First-principles data

isolated neutral Ba–W atom pair, head-on approach along the lowest potential curve found, at the stated c.m. energy by scalar-relativistic CCSD(T) (remark: not checked against measurements) => closest-approach distance at 300 eV 1.015 Å
isolated neutral Al–P atom pair, head-on approach along the lowest potential curve found, at the stated c.m. energy by scalar-relativistic r2SCAN (remark: not checked against measurements) => closest-approach distance at 1 eV 1.679 Å, closest-approach distance at 3 eV 1.581 Å, closest-approach distance at 10 eV 1.395 Å, closest-approach distance at 30 eV 1.142 Å, closest-approach distance at 100 eV 0.833 Å, closest-approach distance at 300 eV 0.605 Å
isolated neutral Ne–Ag atom pair, head-on approach along the lowest potential curve found, at the stated c.m. energy by scalar-relativistic LDA (remark: not checked against measurements) => closest-approach distance at 1000 eV 0.4876 Å, closest-approach distance at 3000 eV 0.3199 Å
isolated neutral V–Rh atom pair, head-on approach along the lowest potential curve found, at the stated c.m. energy by scalar-relativistic MP2 (remark: not checked against measurements) => closest-approach distance at 30 eV 1.207 Å, closest-approach distance at 100 eV 1.001 Å, closest-approach distance at 300 eV 0.799 Å, closest-approach distance at 3000 eV 0.4114 Å
isolated neutral Sb–Te atom pair, head-on approach along the lowest potential curve found, at the stated c.m. energy by scalar-relativistic ωB97M-V (remark: not checked against measurements) => closest-approach distance at 1 eV 2.054 Å, closest-approach distance at 3 eV 1.971 Å, closest-approach distance at 10 eV 1.799 Å, closest-approach distance at 30 eV 1.565 Å, closest-approach distance at 100 eV 1.266 Å, closest-approach distance at 300 eV 1.008 Å
isolated neutral Na–Ti atom pair, head-on approach along the lowest potential curve found, at the stated c.m. energy by scalar-relativistic PBE0 (remark: not checked against measurements) => closest-approach distance at 1 eV 2.033 Å, closest-approach distance at 3 eV 1.752 Å, closest-approach distance at 10 eV 1.431 Å, closest-approach distance at 30 eV 1.166 Å, closest-approach distance at 100 eV 0.860 Å, closest-approach distance at 300 eV 0.607 Å
an isolated pair of neutral Nb and Hf atoms, lowest electronic state found, head-on collision, by centre-of-mass energy by scalar-relativistic LDA (remark: not checked against measurements; lacks spin-orbit coupling, which matters here) => closest-approach distance at 1 eV 1.690 Å, closest-approach distance at 3 eV 1.645 Å, closest-approach distance at 10 eV 1.534 Å, closest-approach distance at 30 eV 1.372 Å, closest-approach distance at 100 eV 1.146 Å
isolated neutral Ne–Sn atom pair, head-on approach along the lowest potential curve found, at the stated c.m. energy by scalar-relativistic Hartree-Fock (remark: not checked against measurements) => closest-approach distance at 1 eV 2.117 Å, closest-approach distance at 3 eV 1.794 Å, closest-approach distance at 10 eV 1.486 Å, closest-approach distance at 30 eV 1.237 Å, closest-approach distance at 100 eV 0.979 Å, closest-approach distance at 300 eV 0.727 Å